Simulation summary

1. RhO(CH₂CHCHCH₂)(ads) → RhO(ads) + CH₂CHCHCH₂(ads) on Rh(100): rev-vdW-DF2 d_TS(Rh-C), breaking bond 2.95 Å, ν‡ (magnitude of the imaginary frequency, fixed slab) 114 cm-1, q_Bader(ads) at the TS -0.74 e, change in forward activation energy on including zero-point energy -0.04 eV